DFT results

| formula | symmetry | system | functional | result |
|---|---|---|---|---|
| Ag₇Au₈As (111) surface | #139 | slab: large | BEEF-vdW, on RPBE's structures | adsorption energy of COOH by BEEF-vdW -0.12 eV |
| Ni₅Ga₂P (010) surface | #65 | slab: large | BEEF-vdW, on RPBE's structures | adsorption energy of COOH by BEEF-vdW -0.45 eV; adsorption energy of HCOO by BEEF-vdW -0.61 eV; adsorption energy of COOH less that of HCOO by BEEF-vdW 0.16 eV |
| Fe₄Si (011̄5) surface | #166 | slab: large | BEEF-vdW, on RPBE's structures | adsorption energy of COOH by BEEF-vdW -1.22 eV; adsorption energy of HCOO by BEEF-vdW -1.69 eV; adsorption energy of COOH less that of HCOO by BEEF-vdW 0.47 eV |